Calculated properties

HSE06 on r²SCAN geometries run on SiC (P6_3mc, hexagonal), Be substituting for Si at the C-core basal-plane 90° Shockley partial, 4H polytype, Burgers vector 1/3⟨1-100⟩, line along ⟨11-20⟩, glide plane (0001), core structure: glide set, with the double-period reconstruction, one defect per 12.3 Å of line (remark: not checked against measurements) finished: most stable charge state at the dislocation core with the Fermi level at mid-gap = -1 e, ground-state charge of the defect in bulk material away from the dislocation, E_F at the middle of the band gap = -2 e, charge transition level ε(0/-1) at the dislocation core, relative to the bulk VBM = 1.18 eV, charge transition level ε(-1/-2) at the dislocation core, relative to the bulk VBM = 2.04 eV, charge transition level ε(0/-1) in the bulk, relative to the VBM = 0.26 eV, charge transition level ε(-1/-2) in the bulk, relative to the VBM = 1.12 eV
HSE06 on r²SCAN geometries run on GaP (F-43m, cubic), sulfur on the phosphorus sublattice at the P-core 30° Shockley partial dislocation, Burgers vector 1/6⟨112⟩, line along ⟨110⟩, glide plane (111), core structure: glide set, with its core atoms paired along the line, one defect per 15.4 Å of line (remark: not checked against measurements) finished: most stable charge state at the dislocation core with the Fermi level at mid-gap = -1 e, ground-state charge of the defect in bulk material away from the dislocation, E_F at the middle of the band gap = 1 e
HSE06 on r²SCAN geometries run on GaSb (F-43m), interstitial Zn at the Ga core of the 90° Shockley partial, Burgers vector 1/6⟨112⟩, line along ⟨110⟩, glide plane (111), core structure: glide set, with the double-period reconstruction, one defect per 17.3 Å of line (remark: not checked against measurements; an electronic state is unsure) finished: most stable charge state at the dislocation core with the Fermi level at mid-gap = 0.00 e, ground-state charge of the defect in bulk material away from the dislocation, E_F at the middle of the band gap = 0.00 e, charge transition level ε(+2/0) at the dislocation core, relative to the bulk VBM = 0.33 eV, charge transition level ε(+2/0) in the bulk, relative to the VBM = 0.02 eV
HSE06 on r²SCAN geometries run on Si (Fd-3m, cubic), Na interstitial at the interstitial-type Frank partial dislocation, Burgers vector 1/3⟨111⟩, line along ⟨110⟩, fault plane (111), core structure: 5/7 ring, with every atom fourfold, one defect per 15.4 Å of line (remark: not checked against measurements) finished: most stable charge state at the dislocation core with the Fermi level at mid-gap = 1 e, ground-state charge of the defect in bulk material away from the dislocation, E_F at the middle of the band gap = 1 e
DD-PBE0 on r²SCAN geometries run on Ir_i in amorphous LaAlO3, Fermi level at mid-gap (remark: not checked against measurements; a learned potential made the glass) finished: q of the most stable charge state = 1 e
r²SCAN+rVV10 on r²SCAN geometries run on one excess Sc atom in methyl-terminated silicate glass (SiCOH) having 2 methyl groups per 3 Si atoms, Fermi level at mid-gap (remark: not checked against measurements; the glass is a bond-switching model; a higher charge may be more stable) finished: q of the most stable charge state = 1 e
r²SCAN+rVV10 on r²SCAN geometries run on Au_i in amorphous HfO2, Fermi level at mid-gap (remark: not checked against measurements; a learned potential made the glass) finished: q of the most stable charge state = 1 e
HSE06 on r²SCAN geometries run on additional tin atom in an amorphous SiBCN matrix containing 8% hydrogen, Fermi level at mid-gap (remark: not checked against measurements; the glass is a bond-switching model; no lower charge was tried; the guest binds to a flaw of the glass in some cells) finished: q of the most stable charge state = 0.00 e
r²SCAN run on Ti_i in amorphous LaAlO3, Fermi level at mid-gap (remark: not checked against measurements; a learned potential made the glass) finished: q of the most stable charge state = 4 e
DD-PBE0 on r²SCAN geometries run on an extra Ru atom in amorphous MgAl2O4, Fermi level at mid-gap (remark: not checked against measurements; a learned potential made the glass) finished: q of the most stable charge state = 2 e
PBEsol on r²SCAN geometries run on an extra Au atom in organosilicate glass (SiCOH) with one methyl group to each Si, Fermi level at mid-gap (remark: not checked against measurements; the glass is a bond-switching model) finished: q of the most stable charge state = 0.00 e
r²SCAN run on an extra Ni atom in amorphous SiO2 of low density, Fermi level at mid-gap (remark: not checked against measurements; the glass is a bond-switching model; a higher charge may be more stable) finished: q of the most stable charge state = 1 e
r²SCAN run on an extra Al atom in amorphous As2Se3, Fermi level at mid-gap (remark: this method missed its lab check; a learned potential made the glass; the guest binds to a flaw of the glass in some cells) finished: q of the most stable charge state = 1 e
HSE06 on r²SCAN geometries run on InP (F-43m), Sb on P's site at the In core of the 30° Shockley partial, Burgers vector 1/6⟨112⟩, line along ⟨110⟩, glide plane (111), core structure: glide set, with its core atoms paired along the line, one defect per 16.7 Å of line (remark: not checked against measurements) finished: most stable charge state at the dislocation core with the Fermi level 65% of the way up the gap = 0.00 e, most stable charge state in the bulk with the Fermi level 65% of the way up the gap = 0.00 e
DD-PBE0 on r²SCAN geometries run on an extra Pd atom in amorphous HfO2, Fermi level at mid-gap (remark: not checked against measurements; a learned potential made the glass) finished: q of the most stable charge state = 0.00 e
DD-PBE0 on r²SCAN geometries run on extra Ni atom in methyl-doped organosilicate glass (SiCOH) at one CH3 to three Si, Fermi level at mid-gap (remark: not checked against measurements; the glass is a bond-switching model; a higher charge may be more stable) finished: q of the most stable charge state = 1 e